Computed values

GaAl2AsSb2 [P3m1], (11-20) surface, 8.6 Å film; DFT-PBE; surface energy σ: 0.50 J/m²
ScGa3C3 [P-6m2], (11-20) surface, 3.4 Å film; DFT-PBEsol; surface energy σ: 0.63 J/m²
IrSi2 [Fm-3m], (111) surface, 16.4 Å film; DFT-PBEsol; surface energy σ: 1.22 J/m²
(010)-oriented silica surface [No. 9], slab thickness = 4.4 Å; RPBE (remark: doubtful: it includes the strain energy of another functional's geometry); surface energy σ: 0.49 J/m² [experiment: SiO2 (phase not stated): mean surface energy 0.287 J/m² (surface free energy in vacuo)]
karrooite (MgTi2O5) [Cmcm], (001) surface, 15.2 Å film; rev-vdW-DF2 (remark: doubtful: it includes the strain energy of another functional's geometry); surface energy σ: 1.34 J/m²
(112̄0)-oriented CdPb surface [No. 187], slab thickness = 6.8 Å; DFT-PBE (remark: doubtful: it includes the strain energy of another functional's geometry); surface energy σ: 0.25 J/m²
(112̄0)-oriented ordered W₀.₅Mo₀.₅N surface [No. 194], slab thickness = 5.7 Å; PW91 (remark: doubtful: it includes the strain energy of another functional's geometry); surface energy σ: 2.44 J/m²
(100)-oriented C38-type manganese aluminum germanide surface, slab thickness = 3.8 Å; SevenNet-0 (machine-learned potential); surface energy σ: 1.06 J/m²
(010)-oriented Ge₄Si₃C surface [No. 8], slab thickness = 7.5 Å; PET-OMat-S (machine-learned potential); surface energy σ: 0.84 J/m²
(101̄0)-oriented iron palladium surface [No. 166], slab thickness = 3.9 Å; MEAM (force field); surface energy σ: 1.90 J/m²
(010)-oriented Ga₂AlP₂As surface [No. 8], slab thickness = 7.8 Å; PET-MAD-S 1.6 (machine-learned potential); surface energy σ: 0.85 J/m²
(100)-oriented LaBC surface [No. 107], slab thickness = 6.0 Å; DFT-PBEsol; surface energy σ: 1.30 J/m²
FeCoPt2 [Pmmm], (110) surface, 8.7 Å film; BLYP (remark: doubtful: it includes the strain energy of another functional's geometry); surface energy σ: 1.27 J/m²
(100)-oriented NbSiAs surface [No. 129], slab thickness = 3.5 Å; DFT-PBE; surface energy σ: 1.75 J/m²
Nb2Cr2CN [P4mm], (110) surface, 6.4 Å film; DFT-PBEsol (remark: doubtful); surface energy σ: 2.20 J/m²
SnGe2SeTe2 [P3m1], (11-20) surface, 8.3 Å film; DFT-PBEsol; surface energy σ: 0.34 J/m²
(001)-oriented α-iron surface, slab thickness = 15.6 Å; MACE-MPA-0 (machine-learned potential); surface energy σ: 2.50 J/m² [experiment: Fe (α (bcc), Im-3m): mean surface energy 2.2 J/m²]
(001)-oriented PtPdZn₂ surface [No. 63], slab thickness = 8.1 Å; DFT-PBE (remark: doubtful: it includes the strain energy of another functional's geometry); surface energy σ: 1.34 J/m²
(112̄0)-oriented GaAlPAs surface [No. 156], slab thickness = 7.9 Å; DFT (r2SCAN); surface energy σ: 0.76 J/m²
(100)-oriented SrSnP surface [No. 129], slab thickness = 4.3 Å; SevenNet-l3i5 (machine-learned potential); surface energy σ: 0.54 J/m²
(112̄0)-oriented WC-type niobium nitride surface [No. 187], slab thickness = 7.3 Å; DFT-PBE (remark: doubtful: it includes the strain energy of another functional's geometry); surface energy σ: 2.96 J/m²
Hf4C3N [R-3m], (11-20) surface, 8.2 Å film; SevenNet-l3i5 (machine-learned potential); surface energy σ: 3.02 J/m²
(100)-oriented indium bismuthide surface [No. 129], slab thickness = 5.0 Å; SevenNet-l3i5 (machine-learned potential); surface energy σ: 0.25 J/m²
(100)-oriented orthorhombic platinum silicide surface, slab thickness = 11.2 Å; DFT-PBEsol; surface energy σ: 1.75 J/m²